First-principles data

[r2SCAN] NiLa₂Sb(010) in Pnma, d_slab = 6.7 Å: γ_surf = 1.08 J m⁻²
[PBEsol] Mg2RhSn in P63/mmc, Pd substituting for Rh, 1 in 8: substitution energy E_sub = -0.23 eV
[LDA] AlGaS₃(010) in Pnma, d_slab = 3.6 Å: valence band maximum below the vacuum level = 6.49 eV
[r2SCAN] FeTiSi in P6̄2m: lattice parameter along the a axis = 6.413 Å, length of lattice vector c = 3.292 Å
[PBEsol] BiRbFr₂F₆ in Fm3̄m, neutral rubidium-on-francium antisite (Rb(Fr)), 40-atom cell, chemical potentials of the pure elements (remark: doubtful: the cell's symmetry or starting geometry may have kept it from a lower structure): defect formation energy = 0.15 eV
[r2SCAN] Bi₂PdSrO₆ in R3, tellurium-for-bismuth substitution (Te(Bi)) (site 2 of 2), 1 out of 8 (remark: doubtful: the cells may differ in a second way, such as a distortion that only some of them made, so their differences needn't come from the stated change): substitution energy E_sub = 1.22 eV
[r2SCAN] Tl₅F₃Br₂ in C2/m (remark: without LO-TO splitting): highest phonon wavenumber at q = 0 (without LO–TO splitting) = 246 cm⁻¹
[MEAM (force field)] Co₃Cr(100) in I4/mmm, d_slab = 5.2 Å: γ_surf = 2.01 J m⁻²
[HSE06] LiAuP2 in Cc, Cu substituting for Au, 1 in 10: computed widest DOS gap near the Fermi level E_F = 0.710 eV, computed energy separation between the highest filled and lowest empty states = 0.710 eV
[rev-vdW-DF2] Ag₂TiHf(110) in P4mm, d_slab = 9.4 Å: computed E_gap = 0.00 eV
[r2SCAN] Sn₃Ge₈Si₃ in P1, lead-for-silicon substitution (Pb(Si)) (next to 4 Ge), 1 out of 6: density of states within about 0.4 eV of the Fermi energy = 0.060 states/eV per atom
[vdW-DF3-opt2] Au₁₂Pd₃Mg in P4/mmm, neutral nitrogen in an interstitial position (Nᵢ), 32 atoms/cell: density of states within about 0.4 eV of the Fermi energy = 0.329 states/eV per atom